Simulation summary

According to LDA, Ga4Sb2AsP (space group P-42m) has a highest Γ-point phonon frequency of the simulation cell of 324.9 cm⁻¹ and an E$_{mix}$ (ref. Ga$_4$As$_3$P and Ga$_4$Sb$_3$P, both P$\bar{4}$3m) of 18.08 meV per atom.
According to PET-OMAD-S (machine-learned potential), cubic Cs$_3$KNa$_4$Se$_4$ (space group P$\bar{4}$3m) has a highest Γ-point phonon frequency of the simulation cell of 145.2 cm⁻¹.
According to GFN1-xTB (tight binding), cubic ordered Si$_{0.625}$Ge$_{0.375}$ (space group P$\bar{4}$3m) has a highest Γ-point phonon frequency of the simulation cell of 411.9 cm⁻¹ and an enthalpy of mixing ΔH$_{mix}$ with respect to pure Fd$\bar{3}$m germanium and Fd$\bar{3}$m silicon of -68.47 meV per atom.
At the PBEsol level, rock-salt ScN shows a highest Γ-point phonon frequency of the simulation cell of 536.2 cm⁻¹.
According to PBEsol, cubic ordered PbTe$_{0.25}$Se$_{0.75}$ (space group Pm$\bar{3}$m) has a highest Γ-point phonon frequency of the simulation cell of 105.0 cm⁻¹ and an E$_{mix}$ (ref. PbSe and PbTe, both Fm$\bar{3}$m) of 26.55 meV per atom.
At the GFN1-xTB (tight binding) level, zinc-blende SiGe (space group F-43m) shows a highest Γ-point phonon frequency of the simulation cell of 332.6 cm⁻¹ and an enthalpy of mixing ΔH$_{mix}$ with respect to pure Fd$\bar{3}$m silicon and Fd$\bar{3}$m germanium of -50.89 meV per atom.
According to PET-MAD-S 1.6+D3(BJ) (machine-learned potential), monoclinic As$_2$S$_3$ (space group C2/m) (remark: doubtful: it relaxed to a cell whose proportions differ from the given one's by over 8%) has a highest Γ-point phonon frequency of the simulation cell of 379.6 cm⁻¹.
At the PBEsol level, monoclinic ordered Ge$_{0.5}$Si$_{0.5}$O$_2$ (space group P2$_1$) shows a highest Γ-point phonon frequency of the simulation cell of 1143 cm⁻¹.
According to LDA, In2SbAs (space group P-4m2) has a highest Γ-point phonon frequency of the simulation cell of 205.6 cm⁻¹.
At the r2SCAN level, cubic ordered Si$_{0.875}$Ge$_{0.125}$ (space group P$\bar{4}$3m) shows a highest Γ-point phonon frequency of the simulation cell of 506.7 cm⁻¹ and an enthalpy of mixing ΔH$_{mix}$ with respect to pure Fd$\bar{3}$m silicon and Fd$\bar{3}$m germanium of 6.407 meV per atom.
At the SevenNet-0 (machine-learned potential) level, monoclinic Li$_2$TaNbO$_6$ (space group C2) shows a highest Γ-point phonon frequency of the simulation cell of 732.3 cm⁻¹.
At the PBE level, cubic ordered GaAs$_{0.25}$P$_{0.75}$ (space group P$\bar{4}$3m) shows a highest Γ-point phonon frequency of the simulation cell of 338.1 cm⁻¹ and an E$_{mix}$ (ref. GaAs and GaP, both F$\bar{4}$3m) of 7.358 meV per atom.
According to PBEsol, tetragonal ordered Li$_2$Se$_{0.5}$S$_{0.5}$ (space group P4/mmm) has a highest Γ-point phonon frequency of the simulation cell of 494.3 cm⁻¹ and an E$_{mix}$ (ref. Li$_2$Se and Li$_2$S, both Fm$\bar{3}$m) of 6.413 meV per atom.
At the MACE-MPA-0 (machine-learned potential) level, trigonal CsRbPb$_2$Sn$_2$O$_7$ (space group P3) shows a highest Γ-point phonon frequency of the simulation cell of 723.1 cm⁻¹ and an E$_{mix}$ (ref. Cs$_2$Pb$_2$Sn$_2$O$_7$ and Rb$_2$Pb$_2$Sn$_2$O$_7$, both P$\bar{3}$) of 2.160 meV per atom.
At the EAM (force field) level, W3Au5 (space group Im-3m) shows a highest Γ-point phonon frequency of the simulation cell of 177.0 cm⁻¹.
At the PBE level, tetragonal ordered Rb$_{0.5}$Na$_{0.5}$H (space group P4/mmm) shows a highest Γ-point phonon frequency of the simulation cell of 784.8 cm⁻¹.
According to SevenNet-0 (machine-learned potential), ScAl3N4 (space group Pm-3m) has a highest Γ-point phonon frequency of the simulation cell of 713.4 cm⁻¹ and an E$_{mix}$ (ref. ScN and AlN, both Fm$\bar{3}$m) of 156.0 meV per atom.
According to PBE, tetragonal LaYBi$_2$Se$_4$ (space group P4/mmm) has a highest Γ-point phonon frequency of the simulation cell of 165.1 cm⁻¹.
According to WC, tetragonal ordered CdSe$_{0.5}$S$_{0.5}$ (space group P$\bar{4}$m2) has a highest Γ-point phonon frequency of the simulation cell of 287.0 cm⁻¹.
According to PET-OMat-S+D3(BJ) (machine-learned potential), cubic CdSe (space group F$\bar{4}$3m) has a highest Γ-point phonon frequency of the simulation cell of 183.1 cm⁻¹.
At the MACE-MPA-0+D3(BJ) (machine-learned potential) level, trigonal Na$_4$TeSeO$_6$ (space group P3) shows a highest Γ-point phonon frequency of the simulation cell of 766.5 cm⁻¹.
At the PET-MAD-S 1.6 (machine-learned potential) level, Mg2ZnAs2P4 (space group P-42m) shows a highest Γ-point phonon frequency of the simulation cell of 349.5 cm⁻¹.
According to PBE, an ultrathin sheet of Bi$_2$Sb$_2$S$_3$Te$_3$ has a highest Γ-point phonon frequency of the simulation cell of 231.8 cm⁻¹.
At the LDA level, orthorhombic BaSrZr$_2$O$_6$ (space group Imm2) shows a highest Γ-point phonon frequency of the simulation cell of 810.8 cm⁻¹.